With optPBE-vdW, we obtain for the zinc arsenide ZnAs2 (#164) a highest zone-center phonon frequency of the computed cell of 183.6 cm⁻¹.
With HSE, we obtain for Cl2Pb3Si (#12) a highest zone-center phonon frequency of the computed cell of 308.6 cm⁻¹.
Calculations on ZrCo3Al2 intermetallic (#123) with EAM (force field) yield a highest zone-center phonon frequency of the computed cell of 320.2 cm⁻¹.
With r2SCAN+rVV10, we obtain for BrClPb (#11) a highest zone-center phonon frequency of the computed cell of 184.1 cm⁻¹.
With r2SCAN+rVV10, we obtain for BrCl5Ge2Sr (#8) a highest zone-center phonon frequency of the computed cell of 256.2 cm⁻¹.
With HSE, we obtain for Cd3MgSSeTe2 (#6) a highest zone-center phonon frequency of the computed cell of 299.9 cm⁻¹ and a ΔE_mix vs. Amm2 MgCd3Se2Te2 and Amm2 MgCd3S2Te2 of 1.747 meV per atom.
Calculations on La4S3Se3 (#26) with HSE yield a highest zone-center phonon frequency of the computed cell of 281.6 cm⁻¹ and a ΔE_mix vs. Pnma La2S3 and Pnma La2Se3 of 12.47 meV per atom.
With r²SCAN, we obtain for BaO6SbScSr (#216) a highest zone-center phonon frequency of the computed cell of 784.1 cm⁻¹.